Simulation summary

DFT-r2SCAN gives SrYAgSe3 (space group Cmcm) a formation energy of -1.75 eV atom⁻¹. PET-OMAD-S+D3(BJ) (machine-learned potential) predicts that CaNaAuGeS4 (space group C2) has a lowest q = 0 optical phonon frequency ν_opt (minus sign if imaginary) of 30.99 cm⁻¹. PET-OMat-S (machine-learned potential) predicts that Mn3FeB3C (space group Pm) (+2.4% (001) biaxial strain) has a mean atomic volume of 8.3 Å3/atom. r²SCAN+rVV10 gives MnFeSe2 (space group P-4m2) a density of states within about 0.2 eV of the Fermi energy of 0.471 states/eV per atom, a mean magnitude of the group velocity on the Fermi surface of 3.674 10⁵ m/s, a DOS spin polarization near EF of 1.49 % and a highest spin magnetic moment among all atomic sites of 2.776 μ_B. DFT-PBEsol gives LiNbRuGe (space group F-43m) a formation energy of -0.46 eV atom⁻¹. DFT-HSE06 predicts that tetragonal U3Si (remark: doubtful: it includes the strain energy of another functional's geometry) has a formation energy of -0.29 eV atom⁻¹. In the lab, it shows a formation enthalpy of -22 kcal/mol (298 K). PET-OMat-S+D3(BJ) (machine-learned potential) gives InGeS3 (space group C2/m) a mean atomic volume of 22.3 Å3/atom. DFT-PBEsol predicts that Mn3Si (space group Pm-3n) (under 8 GPa) has a net spin moment of 0.35 Bohr magnetons per atom. DFT-r2SCAN gives MoRu2Al6 (space group Fmmm) (-0.5% (001) biaxial strain) a calculated energy gap of 0.00 eV. DFT-r2SCAN gives Mg3CrO6 (space group R3) (remark: doubtful: two programs disagree under PBEsol) an optical reflectance for 589 nm light of 42.84 %, an extinction coefficient κ (λ = 589 nm) of 2.220 and an extinction coefficient κ (λ = 193 nm) of 0.691. DFT-PBEsol gives BaMg6Cu2Au2 (space group Amm2) a formation energy of -0.30 eV atom⁻¹. DFT-PBEsol predicts that Mn3Pt4Ni (space group Cmmm) (under uniaxial strain of +1.2% in the [100] direction) has a density of states within about 0.4 eV of the Fermi energy of 0.895 states/eV per atom, a highest spin magnetic moment among all atomic sites of 3.479 μ_B, an E_strained − E_unstrained of 1.181 meV/atom and a σ (uniaxial, tension positive) of 2.397 GPa. DFT-PBEsol gives Mo3CoPt2Ni2 (space group Pmmm) a mean atomic volume of 13.3 Å3/atom. DFT-r2SCAN gives Sc3CoGa3Ge2 (space group P-62m) a mean atomic volume of 16.7 Å3/atom. DFT-PBEsol gives Zn4SSe2Te (space group Pmm2) (under 1 GPa) (remark: doubtful) a n_avg (long-wavelength limit, mean over directions) of 2.768. DFT-r2SCAN gives WCu2Zn (space group P4/mmm) a C33 of 212.7 GPa, a C44 of 126.7 GPa, an isotropic Poisson ratio (VRH) of 0.314, a polycrystalline longitudinal elastic wave velocity vl of 4.906 km/s, a transverse sound velocity vt of the polycrystalline aggregate of 2.554 km/s and a θD from elastic constants of 361.7 K.